Q: What does HSE06+D3 give for SnGeS₂Se₂ [Cm] (remark: doubtful: differences from other cells or methods may come from unequal k-meshes, smearings or other settings)?
A: The hole effective mass mh* harmonically averaged over directions is 0.579 m_0.

Task: estimate the MS-PBEl result for AlIn₃Sb₃As [Pm].
Answer: formation enthalpy -0.15 eV per atom

Task: estimate the PET-MAD-S 1.6+D3(BJ) (machine-learned potential) result for the (100) surface of NaAg4Cl5 [I4/mmm] (7.7 Å film).
Answer: γ_surf 0.52 J m-2

Q: What does SG4 give for ordered LiTe₀.₅S₁.₅ [P2₁/c] (remark: doubtful: it includes the strain energy of another functional's geometry)?
A: The formation enthalpy is -0.67 eV per atom.

Task: estimate the HSE06 result for Mg₆SSe₅ [C2/m].
Answer: mean atomic volume 19.9 Å³/atom

Q: What does r2SCAN give for Pt₄Pd₂FeCr [P4/mmm]?
A: The average DOS within approximately ±0.4 eV of the Fermi level is 0.907 states/eV per atom, the spin polarization near EF is 22.48 %, the maximum local spin moment is 3.530 Bohr magnetons and the mixing energy relative to CrFePt₆ and CrFePd₆ in the P4/mmm structure is -14.99 meV atom⁻¹.

Q: What does HSE06 give for Rh₆WV [P6̄m2]?
A: The average DOS within approximately ±0.4 eV of the Fermi level is 0.519 states/eV per atom.

Task: estimate the r2SCAN+SOC result for TiZrGeSi₃ [C222₁].
Answer: average DOS within approximately ±0.4 eV of the Fermi level 0.354 states/eV per atom

Q: What does AM05 give for a neutral Sr vacancy defect (v_Sr) in InPd₂Sr [P6₃/mmc] (32-atom supercell, referenced to the pure elements) (remark: doubtful: it includes the strain energy of another functional's geometry)?
A: The formation enthalpy is 3.80 eV.

Task: estimate the PBEsol result for neutral interstitial Mg (Mgᵢ) in SnGaMg₁₄ [Amm2] (32-atom supercell, referenced to the pure elements).
Answer: formation enthalpy 1.26 eV

Q: What does r2SCAN give for P-site S (S_P) in Al₂Ga₄N₅P [Cm] (sublattice concentration 1/6)?
A: The lattice constant a is 12.15 Å, the lattice parameter b is 3.269 Å, the unit cell dimension c is 7.780 Å, the avg. dopant–NN distance (4 neighbors) is 2.265 Å and the ΔV/V (per-atom volumes) is 0.300 %.

Task: estimate the MACE-MPA-0 (machine-learned potential) result for HgRh₃PdLa [R3m].
Answer: B0 119 GPa

Q: What does HSE12 give for Ir-site Ru (Ru_Ir) in Al₄RhIr₂Ca [R3̄m] (with 25% ruthenium)?
A: The average DOS within approximately ±0.4 eV of the Fermi level is 0.166 states/eV per atom.

Task: estimate the HSE06 result for a neutral Sb vacancy in Na4Ag2PSb [Amm2] (32-atom cell, from the pure elements) (remark: doubtful: it includes the strain energy of another functional's geometry).
Answer: formation enthalpy 2.73 eV

Q: What does LDA give for Ru₂YBP [Cmcm] (remark: doubtful: it includes the strain energy of another functional's geometry)?
A: The formation enthalpy is -0.73 eV per atom.

Q: What does LDA give for Ga-site Zn (Zn_Ga) in a sheet of GaRhSe₃ (sublattice concentration 1/4) (remark: doubtful)?
A: The vacuum work function is 5.68 eV.

Task: estimate the r2SCAN+SOC result for the PtTiBa(100) surface [P4/nmm] (11.3 Å thick layer).
Answer: average DOS within approximately ±0.2 eV of the Fermi level 1.373 states/eV per atom

Task: estimate the r2SCAN result for the (100) surface of Ti2Al5 [C2/m] (5.7 Å film).
Answer: average DOS within approximately ±0.2 eV of the Fermi level 0.996 states/eV per atom

Task: estimate the r2SCAN+rVV10 result for the Y₂NBi(100) surface [P4/nmm] (4.5 Å thick layer).
Answer: valence band maximum below the vacuum level 3.75 eV

Q: What does SOGGA give for the SnTi₅(100) surface [Cmmm] (8.0 Å thick layer)?
A: The vacuum work function is 3.97 eV.

Q: What does r2SCAN give for the Ni₃V₂(001) surface [Cmcm] (8.2 Å thick layer) (remark: doubtful)?
A: The vacuum work function is 4.83 eV.

Q: What does SCAN+rVV10 give for C-site Sb (Sb_C) in AcCN₂F [P2₁/m] (sublattice concentration 1/6)?
A: The calculated HOMO-LUMO energy gap ΔEHL is 0.820 eV.

Q: What does SevenNet-0 (machine-learned potential) give for Ge₈Ru₂AsP₇ [P1] (near pair)?
A: The pair interaction energy E_int (negative values indicate attraction) is 0.022 eV.

Task: estimate the PBEsol result for Zn substituting for In in a sheet of InGaTe2 (1 in 9) (remark: doubtful).
Answer: vacuum work function 5.22 eV

Q: What does PET-OMat-S (machine-learned potential) give for a neutral H interstitial defect (Hᵢ) in In₅AgCa₂ [I4/mmm] (32-atom supercell, referenced to the pure elements)?
A: The formation enthalpy is 0.09 eV.

Q: What does v2-sregTM give for neutral Hf on the Co site (Hf_Co) in CoMoTiHf [F4̄3m] (32-site supercell)?
A: The average DOS within approximately ±0.4 eV of the Fermi level is 0.696 states/eV per atom.

Task: estimate the rVV10 result for a two-dimensional crystal of SnZr₂Hf₂S₁₀ [C2/m] (1 monolayer).
Answer: cleaving energy 0.36 J m-2

Q: What does HSE12 give for RuVBaO₆ [P312] (remark: not the ground state)?
A: The hole effective mass mh* harmonically averaged over directions is 1.228 m_0 and the maximum local spin moment is 1.863 Bohr magnetons.

Q: What does MACE-MPA-0 (machine-learned potential) give for B substituting for C in Mo2GaC MAX phase [P63/mmc] (1 in 8)?
A: The substitutional energy is -0.52 eV.

Task: estimate the r2SCAN+rVV10+SOC result for a neutral Sb vacancy defect (v_Sb) (5-fold site) in CaSb₃ [C2/m] (32-site supercell).
Answer: average DOS within approximately ±0.4 eV of the Fermi level 0.225 states/eV per atom

Task: estimate the r2SCAN result for the Mn₄TaHf₃(110) surface [P4/mmm] (8.7 Å thick layer) (remark: doubtful).
Answer: vacuum work function 4.39 eV

Task: estimate the PBEsol result for the Y₃Ge₂Si₂(001) surface [C2/m] (20.0 Å thick layer).
Answer: γ_surf 1.14 J m-2